10H-ZnS [P63mc] by r2SCAN meta-GGA => lattice thermal conductivity in its best direction at 300 K by the Boltzmann equation in r2SCAN 30.19 W/(m K)
AgZn$_{2}$InTe$_{4}$ [I$\bar{4}$], temperature: 300 by r2SCAN meta-GGA => lattice thermal conductivity in its best direction at 300 K by the Boltzmann equation in r2SCAN 3.83 W/(m K), mean lattice thermal conductivity with one isotope of each element at 300 K by the Boltzmann equation in r2SCAN 3.83 W/(m K), share of the heat-carrying phonons' scattering that is by four-phonon collisions at 300 K by the Boltzmann equation in r2SCAN 22.2 %, free path beyond which half of the heat is carried at 300 K by the Boltzmann equation in r2SCAN 142.5 nm, lattice thermal conductivity along a at 300 K by the Boltzmann equation in r2SCAN 3.83 W/(m K), lattice thermal conductivity along b at 300 K by the Boltzmann equation in r2SCAN 3.83 W/(m K)